{"formula": "orthorhombic ScSe5(041) surface", "sg": "Cmcm, orthorhombic", "xc": "LDA", "remark": "perhaps lowered by a distortion", "E_surf [J/m2]": 0.17}
{"formula": "triclinic RbSnTe3(110) surface", "sg": "P-1, triclinic", "xc": "r2SCAN+rVV10", "E_surf [J/m2]": 0.19}
{"formula": "hexagonal La3Pd2In3(10-10) surface", "sg": "P-62m, hexagonal", "xc": "r²SCAN", "E_surf [J/m2]": 0.97}
{"formula": "BaNb2O6", "sg": "Pmma", "case": "(100) surface", "xc": "r²SCAN", "E_surf [J/m2]": 0.82}
{"formula": "trigonal FeZrSbO6(0001) surface", "sg": "P312, trigonal", "xc": "r²SCAN", "E_surf [J/m2]": 1.54}
{"formula": "rhombohedral Sr6BiAl(BO3)6(10-11) surface", "sg": "R-3, rhombohedral", "xc": "r²SCAN", "E_surf [J/m2]": 1.09}
{"formula": "trigonal K4Hf5O12(11-22) surface", "sg": "P-3m1, trigonal", "xc": "r²SCAN", "E_surf [J/m2]": 1.09}
{"formula": "monoclinic Ba5Ce4ZrO15(11-4) surface", "sg": "C2/m, monoclinic", "xc": "r²SCAN", "E_surf [J/m2]": 0.93}
{"formula": "tetragonal Fe5SiB2(112) surface", "sg": "I4/mcm, tetragonal", "xc": "r²SCAN", "E_surf [J/m2]": 2.39}
{"formula": "monoclinic Lu2ZrO5(20-1) surface", "sg": "C2/m, monoclinic", "xc": "r²SCAN", "E_surf [J/m2]": 0.72}
{"formula": "cubic ordered In0.875Al0.125P(331) surface", "sg": "F-43m, cubic", "xc": "r2SCAN+rVV10", "remark": "may be polar", "E_surf [J/m2]": 1.06}
{"formula": "Ta6Co16Ge7", "sg": "Fm-3m", "case": "(311) surface", "xc": "r²SCAN", "E_surf [J/m2]": 2.39}
{"formula": "ScB3O6", "sg": "C2", "case": "(11-1) surface", "xc": "r²SCAN", "E_surf [J/m2]": 0.75}
{"formula": "tetragonal CdSiSb2(101) surface", "sg": "I-42d, tetragonal", "xc": "r2SCAN+rVV10", "E_surf [J/m2]": 0.65}
{"formula": "tetragonal Ba2AgTeO6(112) surface", "sg": "I4/m, tetragonal", "xc": "r²SCAN", "E_surf [J/m2]": 0.79}
{"formula": "monoclinic Na2ZnSi2O6(110) surface", "sg": "C2/c, monoclinic", "xc": "r²SCAN", "E_surf [J/m2]": 0.88}
{"formula": "monoclinic Ga5As3Te3(010) surface", "sg": "Pc, monoclinic", "xc": "r2SCAN+rVV10", "E_surf [J/m2]": 0.52}
{"formula": "orthorhombic WMo2(115) surface", "sg": "Fmmm, orthorhombic", "xc": "r²SCAN", "E_surf [J/m2]": 3.36}
{"formula": "BaSi6N8", "sg": "Imm2", "case": "(310) surface", "xc": "r²SCAN", "E_surf [J/m2]": 2.22}
{"formula": "monoclinic Ti4N(001) surface", "sg": "C2/m, monoclinic", "xc": "r²SCAN", "E_surf [J/m2]": 2.10}
{"formula": "orthorhombic CsAuF4(100) surface", "sg": "Immm, orthorhombic", "xc": "r²SCAN", "E_surf [J/m2]": 0.12}
{"formula": "Fe13Ga3", "sg": "Pm-3m", "case": "(100) surface", "xc": "r²SCAN", "E_surf [J/m2]": 2.01}
{"formula": "CrB-type ZrPd(010) surface", "xc": "r2SCAN+rVV10", "E_surf [J/m2]": 1.86}
{"formula": "CaLa4Si3O13", "sg": "P63", "case": "(0001) surface", "xc": "r²SCAN", "E_surf [J/m2]": 0.97}
{"formula": "orthorhombic PbHfS3(001) surface", "sg": "Pnma, orthorhombic", "xc": "r²SCAN", "E_surf [J/m2]": 0.15}
{"formula": "triclinic Y4Al4O11(1-12) surface", "sg": "P1, triclinic", "xc": "r²SCAN", "E_surf [J/m2]": 1.53}
{"formula": "hexagonal ordered Hf0.75Zr0.25N(10-11) surface", "sg": "P-6m2, hexagonal", "xc": "r²SCAN", "E_surf [J/m2]": 2.24}
{"formula": "monoclinic CuAlTeS(110) surface", "sg": "Cc, monoclinic", "xc": "r²SCAN", "E_surf [J/m2]": 0.43}
{"formula": "LaNi4Pt", "sg": "Cmmm", "case": "(221) surface", "xc": "r²SCAN", "E_surf [J/m2]": 1.83}
{"formula": "monoclinic Zr2NiGa3(11-2) surface", "sg": "Cm, monoclinic", "case": "without spin polarization", "xc": "r²SCAN", "E_surf [J/m2]": 1.61}
{"formula": "cubic Sc3Ga5O12(100) surface", "sg": "Ia-3d, cubic", "xc": "r²SCAN", "E_surf [J/m2]": 1.43}
{"formula": "Ag3Pb2Cl7", "sg": "Cm", "case": "(010) surface", "xc": "r2SCAN+rVV10", "E_surf [J/m2]": 0.42}